Calculated properties

[RPBE-D3(0) on r2SCAN+rVV10 geometries] one O atom on free-standing monolayer h-BN with a four-atom hole (one N and its three neighbours) (remark: r2SCAN+rVV10 missed the one such barrier measured; bonds of the sheet break open; only between two bound sites, not for getting free; leaving the opening costs more; partly strain, at r2SCAN+rVV10's lattice constant; this method shows no barrier at that structure): barrier to pass through the sheet from its deepest site = -0.04 eV
[r2SCAN] heavily tin-doped InAlP₂ (P-4m2) with 12.5% indium-site substitution (1.4×10²¹ cm⁻³), ordered alloy, periodic array of neutral dopants, at the undoped r2SCAN lattice, no spin-orbit coupling (remark: not checked against measurements): energy of the conduction valley at 0.21 of the way from Γ to Z relative to the band edge (undoped host) = 0.133 eV, change on doping in the energy of the conduction valley at 0.21 of the way from Γ to Z relative to the band edge = -0.015 eV, energy of the conduction valley at R relative to the band edge (undoped host) = 0.264 eV
[HISS] an N vacancy near the interface of Al2O3 on Al0.25Ga0.75N(0001), 1.5 Å into the Al0.25Ga0.75N from interface 1, the Ga face, (0001), of Al0.25Ga0.75N against Al2O3, at a site bonded to 1 Al + 3 Ga (remark: one site in one model; a metastable level in HSE06; the defect moves or rebonds away from this site; a lower state of another sort isn't counted; not converged with the cell's size; the same calculation in HSE06 missed its lab check): transition level above valence band of Al0.25Ga0.75N (+3/+2) = 2.12 eV
[r2SCAN+rVV10] polar orthorhombic (Pca21) ZrO2 with La on 6.25% of the cation sites and F on 3.12% of the anion sites, stress-free, one quasi-random Zr30La2O62F2 cell, uniform polarization reversal with the polar and spacer layers swapping roles: mean travel of the anions relative to the cations = 0.542 Å, effective charge of an anion over its travel = -1.92 e
[PBEsol on rescaled r2SCAN geometries] Nb1 Si2 [P6₂22], free-standing [21̄1̄0] NW (diameter 0.59 nm), 9 atoms per repeat, as Nb3Si6, 300 K, current along the wire (remark: not checked against measurements; partly reconstructed from the ideal cut; functionals differ widely on its moments): ballistic conductance = 2.96 G₀, ballistic conductance per cross-sectional area = 0.844 ×10¹⁵ S/m², ratio to the bulk's ballistic conductance per area = 2.34, ratio to the bulk's conductivity (at the same constant relaxation time) = 2.04
[PBEsol] Ga diffusion along the coincidence interface of Ru(0001) with Ti-terminated TiN(111), matched at 16:13 surface cells, rotated by 13.9°, TiN strained by 0.3% and 0.3% (remark: the same calculation in r2SCAN missed its lab check; an idealized interface): energy of the substitutional Ga above the most stable state of Ga there = 0.00 eV, energy of the pair of substitutional Ga and a vacancy on Ru sites above the most stable state of Ga there = 1.56 eV
[binary-encounter-Bethe (BEB) theory on G0W0 levels//ωB97X-D3(BJ)] gaseous GaCl(OEt), name: chloro(ethoxo)gallium (remark: not checked against measurements): electron-impact ionization rate coefficient (Maxwellian electrons, kT = 2 eV) = 3.3e-16 m³/s, electron-impact ionization rate coefficient (Maxwellian electrons, kT = 3 eV) = 2.8e-15 m³/s, electron-impact ionization rate coefficient (Maxwellian electrons, kT = 5 eV) = 1.8e-14 m³/s, electron-impact ionization rate coefficient (Maxwellian electrons, kT = 10 eV) = 9.5e-14 m³/s
[harmonic transition-state theory on optB88-vdW//rev-vdW-DF2] loss of one H atom from adsorbed CH₃CHCHC to the Co/Si-terminated CoSi₂(110) surface, leaving CH₃CCHC* and H* (remark: the same calculation in rev-vdW-DF2 missed its lab check on barriers): log10 of the forward rate constant in s⁻¹ (200 °C) = 8.9, log10 of the forward rate constant in s⁻¹ (300 °C) = 9.5, log10 of the forward rate constant in s⁻¹ (400 °C) = 10.0, log10 of the backward rate constant in s⁻¹ (300 °C, per site at unit coverages) = 9.3
[PBEsol on HSE06 geometries] monoclinic ZrO₂, complex of a F interstitial and substitutional Ge on the Zr site (Fᵢ–Ge_Zr), charge 0, spin 1/2, about C1 symmetry, nucleus: O with 1 O at 2.07 Å and 3 Zr at 2.21 to 2.25 Å, part of the defect and with the most spin (remark: a lower, rearranged state exists): isotropic ¹⁷O hyperfine coupling a = -35.8 MHz, axial ¹⁷O hyperfine coupling b (A∥ = a + 2b) = -82.9 MHz, quadrupole coupling eQVzz/h of ¹⁷O = -7.30 MHz, net spin on the atom (in its Voronoi cell) = 0.534 electrons
[r2SCAN] amorphous In-Ga-Zn oxide (In:Ga:Zn = 1:3:6), Ga atom (bonded to 4 O at 1.80 to 1.88 Å), defect-free, quenched sample 8 (remark: such values missed their lab check; a learned potential made the glass): quadrupole coupling C_Q of ⁷¹Ga = -15.6 MHz, field-gradient asymmetry η = 0.42
[r2SCAN+rVV10] ZnSnO₃ with an amorphous structure, reaction Sn-O + H2 → Sn-H + H-O of one molecule with one Sn-O bond, at one 1.96 Å bond picked for a low transition state, with the attacked Sn bonded to 5 O, and the leaving O to 2 Zn and 1 Sn at angles of 104° and 124° to the bond, in the product (remark: a learned potential made the glass; reducing the cations instead may be far more favourable; the attacked bond doesn't fully break): distance from the attacked Sn to the leaving O = 2.19 Å, distance from the attacked Sn to the molecule's attacking H = 1.79 Å, distance from the molecule's attacking H to the transferred H = 2.28 Å, distance from the leaving O to the transferred H = 1.01 Å
[HSE06 on r2SCAN geometries] amorphous In-Ga-Zn oxide (In:Ga:Zn = 1:4:1), Ga atom (bonded to 4 O; 3.99 Å from the defect) at an O vacancy (charge 0; the missing O was bonded to 1 In, 1 Ga and 1 Zn; nearest metals Ga at 1.5 Å, In at 1.6 Å, Zn at 2.2 Å, Ga at 3.3 Å and Ga at 3.6 Å) (remark: such values missed their lab check; a learned potential made the glass): quadrupole coupling C_Q of ⁷¹Ga = -15.2 MHz